Calculated properties

The initial uptake of HfCl4 after the inhibitor bis(dimethylamino)dimethylsilane (100 Pa; a layer with a one-molecule gap in each cell wherever it stays) on clean Cu(111) surface versus an a-Ta$_2$O$_5$ surface with 4.7 OH groups per nm² (gas-phase precursor at a pressure of 10 Pa) was studied in transition-state theory on rev-vdW-DF2//r2SCAN+rVV10 (no better than guessing on published processes) (remark: this method missed its lab check on sticking probabilities; first steps on ideal surfaces, not a film's selectivity; one patch of a glass that a learned potential made; the limits are for a further step that takes 1 s or no time; the slab has a lower form; this approach missed its lab check on selectivity), where its lower limit of log10 of the uptake rate on Cu(111) over that on Ta2O5 (150 °C) equals -5.5 and its upper limit of log10 of the uptake rate on Cu(111) over that on Ta2O5 (150 °C) equals 3.3.